- [NiCl2(H2O)4] dissolved in water, six-coordinate octahedral, total spin 1: ωB97M-V/SMD//B3LYP-D4 with no outer waters intrinsic atomic orbital (IAO) charge of the Ni atom 1.31 e, average IAO charge per Cl ligand -0.80 e, average intrinsic atomic orbital (IAO) charge per coordinated water molecule 0.07 e, highest IAO charge on any H atom 0.430 e, spin population on Ni 1.75
- [Ni(C7H4O3)(H2O)4] dissolved in water, octahedral, triplet, ligand bound by 1 carboxyl O and 1 phenolic O; ligand, in any protonation state: salicylate: ωB97M-V/SMD//B3LYP-D4 with no outer waters intrinsic atomic orbital (IAO) charge of the Ni atom 1.38 e, intrinsic atomic orbital charge on the salicylate ligand -1.70 e, average intrinsic atomic orbital (IAO) charge per coordinated water molecule 0.08 e, highest IAO charge on any H atom 0.431 e, spin population on Ni 1.76
- [Ni(C6H4O2)(H2O)4] dissolved in water, octahedral, triplet, ligand bound by 2 phenolic O; ligand, in any protonation state: catecholate: ωB97M-V/SMD//B3LYP-D4 with no outer waters (remark: a structure keeps a stray imaginary mode) intrinsic atomic orbital (IAO) charge of the Ni atom 1.37 e, intrinsic atomic orbital charge on the catecholate ligand -1.68 e, average intrinsic atomic orbital (IAO) charge per coordinated water molecule 0.08 e, highest IAO charge on any H atom 0.431 e, spin population on Ni 1.76
- aqueous species Ni(NO3)(H2O)5⁺, octahedral, triplet, ligand bound by 1 O; ligand, in any protonation state: nitrate: ωB97M-V/SMD//B3LYP-D4 with no outer waters intrinsic atomic orbital (IAO) charge of the Ni atom 1.41 e, total IAO charge on coordinated NO3 -0.84 e, average intrinsic atomic orbital (IAO) charge per coordinated water molecule 0.09 e, highest IAO charge on any H atom 0.436 e, spin population on Ni 1.78